Within DFT (r2SCAN), cubic Cs2NbI6 [Fm-3m, cubic] (under biaxial strain of -1.2% in the (110) plane) is found to have a density of 4.772 g/cm³, a mean distance to the nearest neighbour of 3.087 Å, a shortest distance from Cs to its first shell of neighbours of 4.072 Å, a longest distance from Cs to its first shell of neighbours of 4.158 Å and a strain normal to the (110) plane of 0.895 %.
Within GFN1-xTB (tight binding), monoclinic Nb10Mo [C2/m, monoclinic] (at 8 GPa) is found to have a volume of 18 Å³/atom.
Ca4NiPd3Zn2 [C2] was studied in DFT-PBEsol, where its energy of formation equals -0.5 eV/atom.
Within PET-MAD-S 1.6 (machine-learned potential), V4MnRu [P4/mmm] (+3% shear strain between [100] and [001]) is found to have an energy relative to the unstrained cell of 2.847 meV/atom and a shear stress of 2.381 GPa.